Simulation summary

Q: What does rev-vdW-DF2 give for SiHBr(ads) → SiBr(ads) + H(ads) on the Mo(321) surface (remark: not checked against measurements)?
A: The reaction energy (each species adsorbed separately) is 0.31 eV.

Q: What does HSE06 on r2SCAN geometries give for an H atom (neighbours Zn at 1.76 Å (which has 3 O), In at 1.92 Å (4 O), Zn at 1.94 Å (4 O); nearest O at 2.58 and 2.70 Å) at an O vacancy holding one H (charge +1; as H on metal; the missing O was bonded to 1 In and 2 Zn; nearest metals Zn at 1.9 Å, In at 2.0 Å, Zn at 2.0 Å, In at 3.2 Å and Zn at 3.3 Å) in non-crystalline In-Zn oxide of metal composition In:Zn = 1:2 (remark: such values missed their lab check, which had only other elements; a learned potential made the glass)?
A: The quadrupole coupling C_Q of ²H is -0.045 MHz and the field-gradient asymmetry η is 0.76.

Q: What does r2SCAN with semicore states give for a Zn atom (bonded to 4 O at 1.92 to 2.00 Å) in amorphous Ga-Zn oxide (Ga:Zn = 1:5) (defect-free, quenched sample 2) (remark: such values missed their lab check; a learned potential made the glass)?
A: The quadrupole coupling C_Q of ⁶⁷Zn is 8.1 MHz.

Q: What does r2SCAN give for the point defect C$_\text{i}$ in alpha-quartz SiO$_{2}$ (charge-state-specific ground-state geometry) (remark: the supercell may bias an open shell's anisotropy; not checked against measurements)?
A: The lowest principal value of the elastic dipole (positive if it expands the crystal) (charge -1, Fermi level at the valence band top) is -5.3 eV, the middle principal value of the elastic dipole (positive if it expands the crystal) (charge -1, Fermi level at the valence band top) is 3.3 eV and the highest principal value of the elastic dipole (positive if it expands the crystal) (charge -1, Fermi level at the valence band top) is 8.1 eV.

Task: estimate the LAK on r2SCAN geometries result for an In atom (bonded to 5 O at 2.08 to 2.22 Å) in non-crystalline In-Ga oxide of metal composition In:Ga = 3:1 (quenched, defect-free, sample ID 1) (remark: such values missed their lab check, which had only other elements; a learned potential made the glass).
Answer: quadrupole coupling C_Q of ¹¹⁵In -253 MHz

Task: estimate the r2SCAN+rVV10 result for O$_{2}$ on H-covered Ru(0001) (θ_H = 1 ML, fcc hollows) (associative (non-dissociative) adsorption at 0.99 nm⁻²) (remark: at best metastable, as a reacted form is lower in r2SCAN+rVV10; a bond of the surface opens).
Answer: shortest bond from adsorbate O to surface Ru 2.02 Å and largest change in O-O bond length on adsorption 0.193 Å

Task: estimate the transition-state theory on ωB97M-V//PBE0-D3(BJ) result for the gas-phase reaction BH2(OtBu) → BH2(OH) + Me2C=CH2 (remark: not checked against measurements).
Answer: log10 of the high-pressure rate constant in s⁻¹ (200 °C) -11.5, log10 of the high-pressure rate constant in s⁻¹ (300 °C) -7.0 and log10 of the high-pressure rate constant in s⁻¹ (400 °C) -3.8

Q: What does scalar-relativistic MP2 give for an isolated pair of neutral Ar and Ca atoms (lowest electronic state found, relative to the separate atoms) (remark: not checked against measurements)?
A: The interaction energy (0.2 Å apart) is 7098.8 eV, the interaction energy (0.25 Å apart) is 4565.4 eV, the interaction energy (0.3 Å apart) is 3074.9 eV, the interaction energy (0.35 Å apart) is 2109.4 eV, the interaction energy (0.4 Å apart) is 1500.2 eV and the interaction energy (0.45 Å apart) is 1104.3 eV.

Task: estimate the ωB97M-V//ωB97X-D3(BJ) result for the gas-phase silylation Ru(C2H5)Cp(CO)2 + SiH4 → Ru(SiH3)Cp(CO)2 + C2H6 (remark: not checked against measurements).
Answer: reaction enthalpy at 298 K -124.5 kJ/mol, Gibbs energy of reaction at 100 °C and 1 bar -127.6 kJ/mol, Gibbs energy of reaction at 200 °C and 1 bar -128.4 kJ/mol, Gibbs energy of reaction at 300 °C and 1 bar -129.2 kJ/mol and Gibbs energy of reaction at 400 °C and 1 bar -129.9 kJ/mol

Task: estimate the rev-vdW-DF2 result for the reaction IrCp(CO)2* → IrCp(CO)* + CO* on Ir(211) (remark: it probably has a faster way to split).
Answer: Ir-C distance in the transition state (breaking bond) 2.40 Å, magnitude of the transition state's imaginary frequency (rigid slab) 193 cm-1, net Bader charge on the adsorbate in the transition state -0.31 e and zero-point correction to the forward barrier -0.03 eV

Task: estimate the HSE06 on r2SCAN geometries result for the intrinsic stacking fault (ISF) on (111) in cubic C (Fd-3m, cubic) (3% out-of-plane compression, with work against the resulting constant stress counted in the energy, periodic array with 46 Å spacing) (remark: not checked against measurements; a shift away from the gap comes only from the repetition).
Answer: computed band gap narrowing -0.045 eV, valence band edge relative to the perfect crystal's -0.020 eV and conduction band edge relative to the perfect crystal's 0.025 eV

Task: estimate the r2SCAN result for an O atom (bonded to 3 In and 1 Zn; 3.88 Å from the defect) at an O vacancy holding two H (charge +2; as one H on metal and a hydroxyl; the missing O was bonded to 2 In and 1 Ga; nearest metals Ga at 1.8 Å, In at 2.2 Å, In at 2.4 Å, Ga at 3.4 Å and Zn at 3.5 Å) in amorphous In-Ga-Zn oxide (In:Ga:Zn = 3:1:2) (remark: such values missed their lab check; a learned potential made the glass).
Answer: quadrupole coupling C_Q of ¹⁷O -2.42 MHz and field-gradient asymmetry η 0.45

Task: estimate the r2SCAN+rVV10 result for TiCl$_{4}$ adsorbate on monoclinic ZrO$_{2}$(001) bearing 7.5 bridging F per nm² from fluorination (associative (non-dissociative) adsorption at 0.93 nm⁻²) (remark: not checked against measurements).
Answer: adsorption energy (negative if bound) -1.95 eV

Q: What does r2SCAN ΔSCF on r2SCAN+rVV10 geometries give for a C atom (in C2H5; bonded to 2 H and C, and to Si of the surface; one of 2 alike) of reacted GaEt3 (split into C2H5Ga (on Ni) and 2 × C2H5 (on Si)) on bare NiSi(010), in the setting Pnma, whose b is the shortest axis (coverage 0.89 per nm²) (remark: not checked against measurements; the thin slab distorts; the surface is metastable, as it has a lower form; other products may be lower)?
A: The core-level C 1s binding-energy shift (relative to C bonded to 2 H, C and Ga in gaseous GaEt3, after adding the adsorbate-free surface's work function) is -1.03 eV, the initial-state part of the C 1s shift (relative to C bonded to 2 H, C and Ga in gaseous GaEt3, after adding the adsorbate-free surface's work function) is 1.11 eV and the final-state (screening) part of the C 1s shift (relative to C bonded to 2 H, C and Ga in gaseous GaEt3, after adding the adsorbate-free surface's work function) is -2.14 eV.

Task: estimate the r2SCAN result for a Ga atom (bonded to 4 O; 2.24 Å from the defect) at an O vacancy holding one H (charge +1; as H on metal; the missing O was bonded to 1 In, 1 Ga and 2 Zn; nearest metals In at 1.9 Å, Zn at 2.0 Å, Zn at 2.1 Å, Ga at 2.2 Å and Ga at 3.6 Å) in amorphous In-Ga-Zn oxide (In:Ga:Zn = 2:1:1) (remark: such values missed their lab check; a learned potential made the glass).
Answer: quadrupole coupling C_Q of ⁷¹Ga -14.7 MHz and field-gradient asymmetry η 0.81

Q: What does HSE06 give for a vacancy of Ga in beta-Ga2O3 (C2/m) (charge -2, spin 1/2, on the Ga site with 4 O at a mean 1.84 Å, about Cs symmetry, nucleus: Ga with 6 O at 1.87 to 2.21 Å, part of the defect, 6.55 Å from the atom with the most spin) (remark: the state is in doubt)?
A: The quadrupole coupling eQVzz/h of ⁶⁹Ga is -38.0 MHz, the field-gradient asymmetry η is 0.62 and the net spin on the atom (in its Voronoi cell) is 0.000 electrons.

Q: What does RPBE + dilute-defect thermodynamics give for a vanadium interstitial in hexagonal VSi$_{2}$ (P6$_{2}$22, hexagonal) (interstitial void site, not a split interstitial, lowest-energy configuration found) (remark: not checked against measurements)?
A: The effective (Arrhenius) formation energy at 300 °C (stoichiometric crystal) is 5.33 eV, the effective (Arrhenius) formation energy at 300 °C (0.2 at.% excess Si) is 7.25 eV and the effective (Arrhenius) formation energy at 300 °C (0.2 at.% excess V) is 4.05 eV.

Task: estimate the transition-state theory on rev-vdW-DF2//r2SCAN+rVV10 result for the reaction Mo(C6H6)2 → C12H11Mo* + H* (by C-H scission) at a full inhibitor layer of acetylacetone (enol) (bound by Hacac → C5H7O2* + ½ H2; 2.7 per nm²), less one molecule per cell, on clean (110) surface of tungsten (A = 1.48 nm², P = 10 Pa) (remark: not checked against measurements; a spectator ligand has slipped on or left its metal; a structure isn't fully relaxed; other bonds change too; with estimated vibrations).
Answer: log10 of the net rate per site in s⁻¹, ignoring competing reactions (150 °C) 4.2, log10 of the net rate per site in s⁻¹, ignoring competing reactions (250 °C) 4.2 and log10 of the net rate per site in s⁻¹, ignoring competing reactions (350 °C) 4.1

Task: estimate the r2SCAN result for polar o-Hf$_{0.5}$Zr$_{0.5}$O$_{2}$ with 6.25% of the cations replaced by Al and 1.56% of the O sites left vacant as compensation (coherent with the (111) plane of the polar phase at -2% biaxial strain, in its own most stable orientation, one SQS supercell (Hf$_{15}$Zr$_{15}$Al$_{2}$O$_{63}$)) (remark: not checked against measurements; the polar phase is strongly distorted; the best-oriented polar phase is strongly distorted).
Answer: energy relative to the polar Pca21 film 0.0 meV per formula unit

Task: estimate the rev-vdW-DF2 result for CH$_{3}$CHC on the Si/Ti-terminated C54 TiSi$_{2}$(131) surface (a < b < c setting).
Answer: shortest bond from adsorbate C to surface Si 1.90 Å, shortest bond from adsorbate C to surface Ti 2.24 Å, longest C-C bond length within the adsorbate 1.51 Å and longest C-H bond length within the adsorbate 1.11 Å

Q: What does r2SCAN give for an O atom (bonded to 2 In, 1 Ga and 1 Zn; 3.61 Å from the defect) at an O vacancy (charge +2; the missing O was bonded to 2 In and 1 Ga; nearest metals In at 2.4 Å, In at 2.5 Å, Ga at 2.9 Å, Ga at 3.0 Å and Zn at 3.1 Å) in low-density amorphous InGaZnO$_{4}$ (5.53 g/cm³) (remark: such values missed their lab check; a learned potential made the glass)?
A: The quadrupole coupling C_Q of ¹⁷O is 3.22 MHz and the field-gradient asymmetry η is 0.32.

Task: estimate the r2SCAN+rVV10 result for initially bare amorphous HfO2, after adsorbing 0.8 HF per nm² (1.20 nm² cell) (remark: one patch of a glass that a learned potential made).
Answer: mean Bader charge (added F bonded to 1 Hf) -0.72 e and mean F-Hf bond length (added F bonded to 1 Hf) 1.908 Å

Q: What does LDA give for B-substituted wurtzite AlN (16.7% cation-site substitution) ((0001)-oriented film at -3% biaxial strain, single Al$_{40}$B$_{8}$N$_{48}$ special quasirandom structure, lowest unconstrained polarization-switching path found for 48 formula units) (remark: not checked against measurements)?
A: The switching barrier is 91.1 meV per formula unit.

Q: What does transition-state theory on rev-vdW-DF2//r2SCAN+rVV10 (no better than guessing on published processes) give for the initial uptake of MoO2Cl2 after the inhibitor benzotriazole (100 Pa; a layer with a one-molecule gap in each cell wherever it stays) on clean Mo(110) vs. a-Si$_{3}$N$_{4}$ bearing 4.3 NH$_{2}$/nm² and 4.3 NH/nm² (under 10 Pa of precursor) (remark: this method missed its lab check on sticking probabilities; first steps on ideal surfaces, not a film's selectivity; one patch of a glass that a learned potential made; the limits are for a further step that takes 1 s or no time; the slab has a lower form; this approach missed its lab check on selectivity; uptake on Mo(110) may be too high; uptake on Si3N4 may be too low)?
A: The lower limit of log10 of the uptake rate on Mo(110) over that on Si3N4 (250 °C) is 6.8, the lower limit of log10 of the uptake rate on Mo(110) over that on Si3N4 (400 °C) is 6.3, the lower limit of log10 of the uptake rate on Mo(110) over that on Si3N4 (550 °C) is 5.8, the upper limit of log10 of the uptake rate on Mo(110) over that on Si3N4 (250 °C) is 9.9, the upper limit of log10 of the uptake rate on Mo(110) over that on Si3N4 (400 °C) is 8.6 and the upper limit of log10 of the uptake rate on Mo(110) over that on Si3N4 (550 °C) is 7.8.

Q: What does ωB97M-V//ωB97X-D3(BJ) give for the gas-phase dissociation AsHI⁺ → AsH + I⁺ (remark: not checked against measurements)?
A: The dissociation energy at 0 K is 3.79 eV.

Q: What does r2SCAN on r2SCAN+rVV10 geometries give for a Cl atom (bonded to P; one of 3 alike) of intact adsorbed PCl3 on pristine p(2×2)-reconstructed Si(100) with buckled dimers (adsorption density 0.85 nm⁻²) (remark: at best metastable, as a reacted form is lower)?
A: The Bader charge of Cl (ground state) is -0.54 e.

Task: estimate the optB86b-vdW result for a two-quintuple-layer α-In$_{2}$Se$_{3}$ slab (tetrahedral sides away from the van der Waals gap) during interlayer slip from AbBcA-BaCcB to AbBcA-CbAaC (-4% in-plane biaxial strain, sites labeled bottom to top, uppercase for anions and lowercase for cations) (remark: not checked against measurements).
Answer: 2D elastic constant C11 of one layer 85.5 N/m and 2D elastic constant C12 of one layer 38.7 N/m

Q: What does detailed balance with unit sticking on optB88-vdW//rev-vdW-DF2 give for SiCl$_{3}$F adspecies on the Si termination of tetragonal MoSi$_{2}$(112) (remark: the same calculation in rev-vdW-DF2 missed its lab check on binding energies)?
A: The log10 of the desorption rate constant in s⁻¹ (200 °C) is 11.5, the log10 of the desorption rate constant in s⁻¹ (300 °C) is 12.2 and the log10 of the desorption rate constant in s⁻¹ (400 °C) is 12.6.

Task: estimate the PBEsol ΔSCF on r2SCAN+rVV10 geometries result for an O atom (bonded to C; one of 4 alike) of gaseous tetrakis(isocyanato)silane (Si(NCO)4) (gas phase, single molecule).
Answer: core-level O 1s binding energy (from the vacuum level, calibrated to one measured line) 540.13 eV and core-level O 1s binding-energy shift (relative to O bonded to 2 H in gaseous H2O) 0.22 eV

Task: estimate the LDA result for Pca2₁ Hf$_{0.5}$Zr$_{0.5}$O$_{2}$ with 6.25% Ti on the cation sites (coherent with the (111) plane of the polar phase at -1% biaxial strain, in its own most stable orientation, one SQS supercell (Hf$_{15}$Zr$_{15}$Ti$_{2}$O$_{64}$)) (remark: not checked against measurements).
Answer: computed band gap (counting any defect levels) 3.1 eV

Task: estimate the HSE06 result for L12 Ni$_{3}$Si (after r2SCAN structural relaxation).
Answer: mean Fermi velocity 2.34 ×10⁵ m/s

Q: What does ωB97M-V/SMD//B3LYP-D4 give for the first intermediate (IM1) in the aqueous reaction of the OH⁻ ion with Si(NH$_{2}$)$_{2}$F-NHSiH$_{3}$ (silicon nitride cluster model, Si-N cleavage) (4 further explicit waters, etchant at 1 mol/L, associative path; at this point: adduct)?
A: The Si-N Wiberg bond order (bond to the leaving group) is 0.72, the intrinsic atomic orbital charge on the central Si is 1.78 e, the intrinsic atomic orbital charge on the leaving N is -1.18 e and the Si-O Wiberg bond order (new bond) is 0.51.